Task: estimate the optB88-vdW result for monoclinic RbKCu4Cl4I2 (No. 6) ((100) plane strained biaxially by +4.5%, remaining dimensions unchanged).
Answer: effective mass of electrons 0.37 m0

Task: estimate the r2SCAN+rVV10 result for rhombohedral Sn2AlTaO6 (No. 148).
Answer: effective mass of electrons 1.09 m0

Task: estimate the HLE17 result for rhombohedral MgGa2GeO6 (No. 146) (constrained to the MgGa2SnO6 lattice).
Answer: effective mass of electrons 0.28 m0

Q: What does BEEF-vdW give for C16H22Br6F2N2Si (P-1)?
A: The effective mass of electrons is 2.29 m0.

Q: What does r2SCAN+D3(BJ) give for rhombohedral LaBr3 (No. 148) (constrained to the YBr3 lattice)?
A: The effective mass of electrons is 1.88 m0.

Q: What does mBEEF give for monoclinic InAl2As2Sb (No. 8) (constrained to the InAl2P2Sb lattice) (remark: doubtful)?
A: The effective mass of electrons is 0.35 m0.

Task: estimate the LDA result for rhombohedral CuGaSi2O6 (No. 146) (-1% biaxial strain parallel to (0001)).
Answer: effective mass of electrons 0.39 m0

Task: estimate the sX-LDA result for monoclinic GaNF (No. 12).
Answer: effective mass of electrons 0.69 m0